{"formula": "iron cobalt phosphide (FeCoP)", "sg": "P-62m, No. 189", "xc": "r²SCAN", "Im ε_inter at ħω = 0.5 eV": 18, "Im ε_inter at ħω = 0.75 eV": 36, "Im ε_inter at ħω = 1 eV": 32, "Im ε_inter at ħω = 1.25 eV": 41, "Im ε_inter at ħω = 1.5 eV": 26, "Im ε_inter at ħω = 2 eV": 25}
{"formula": "intermetallic Sc2IrGa", "sg": "P4/mmm, No. 123", "xc": "r²SCAN", "Im ε_inter at ħω = 0.5 eV": 13, "Im ε_inter at ħω = 0.75 eV": 20, "Im ε_inter at ħω = 1 eV": 27, "Im ε_inter at ħω = 1.25 eV": 32, "Im ε_inter at ħω = 1.5 eV": 36, "Im ε_inter at ħω = 2 eV": 20}